Computed values

| compound | symmetry | functional | remark | highest zone-center phonon [cm⁻¹] |
|---|---|---|---|---|
| Ca5FeO6 | C2/m, no. 12 | r2SCAN+U | without LO-TO splitting | 491 |
| Sr2GdCu2GaO7 | Ima2, no. 46 | r2SCAN | without LO-TO splitting | 678 |
| NaBr·2H2O | P21/c | r2SCAN+rVV10 | without LO-TO splitting | 3673 |
| AuO | C2/c, no. 15 | r2SCAN | without LO-TO splitting | 646 |
| K4Be3O5 | C2/c, no. 15 | r2SCAN | without LO-TO splitting | 1145 |
| rhombohedral LaAlO3 | R-3c | r2SCAN | without LO-TO splitting | 767 |
| TaMnP | Pnma, no. 62 | r2SCAN | without LO-TO splitting | 409 |
| SrCa2WN4 | Pmn2_1, no. 31 | r2SCAN | without LO-TO splitting | 893 |
| Yb2IrIn8 | P4/mmm, no. 123 | r2SCAN | without LO-TO splitting | 176 |
| tetragonal double perovskite barium holmium tantalate | - | r2SCAN | without LO-TO splitting | 822 |
| La3Ga2AlO9 | P-3m1, no. 164 | r2SCAN | has imaginary modes; without LO-TO splitting | 791 |
| BaNiNpO6 | C2, no. 5 | r2SCAN+U | without LO-TO splitting | 701 |
| Bi2SeS2 | R-3m, no. 166 | r2SCAN+rVV10 | without LO-TO splitting | 260 |
| La5Sn3Br | P6_3/mcm, no. 193 | r2SCAN | without LO-TO splitting | 162 |
| KMgMnCl6 | C2/c | r2SCAN+U+rVV10 | without LO-TO splitting | 375 |
| Dy2Co(SO4)2(TeO3)2 | P-1 | r2SCAN+U | without LO-TO splitting | 1162 |
| niobium triiodide | C2/m, no. 12 | r2SCAN+rVV10 | has imaginary modes; without LO-TO splitting | 197 |
| P2TeO7 | P-1 | r2SCAN+rVV10 | without LO-TO splitting | 1201 |
| Ba2GaSnAs | P2_1/m, no. 11 | r2SCAN+rVV10 | without LO-TO splitting | 264 |
| CaZn(AsO4)F | C2/c | r2SCAN | has imaginary modes; without LO-TO splitting | 848 |
| Pt2Sc2O7 | Fd-3m, no. 227 | r2SCAN | without LO-TO splitting | 747 |
| C4H6ClLiO6 | P-1, no. 2 | r2SCAN+rVV10 | without LO-TO splitting | 3177 |
| Ir5B4 | P6_3/mmc, no. 194 | r2SCAN | without LO-TO splitting | 555 |
| InVMo2O8 | P-3m1, no. 164 | r2SCAN+U | has imaginary modes; without LO-TO splitting | 957 |